{"formula": "α-cristobalite SiO2(101) with 4.9 single silanols per nm²", "case": "etch step (*O)3SiF + HBr(g) → (*O)2SiBrF + *OH (HBr breaking the Si-O back bond), 1.63 nm² cell", "xc": "transition-state theory on HSE06-D3(BJ)//r²SCAN+rVV10 with a CCSD(T) cluster correction", "remark": "r2SCAN+rVV10 missed its lab check on barriers", "log₁₀ of the barrier-crossing rate (s⁻¹ per free site) from the gas phase at 25 °C and 1 Torr": -20.6, "log₁₀ of the barrier-crossing rate (s⁻¹ per free site) from the gas phase at 250 °C and 1 Torr": -10.9, "log₁₀ of the barrier-crossing rate (s⁻¹ per free site) from the gas phase at 600 °C and 1 Torr": -5.6, "log base 10 of the per-second reaction rate constant of the adsorbed species at 25 °C": -15.8, "log base 10 of the per-second reaction rate constant of the adsorbed species at 250 °C": -3.9, "log base 10 of the per-second reaction rate constant of the adsorbed species at 600 °C": 2.4}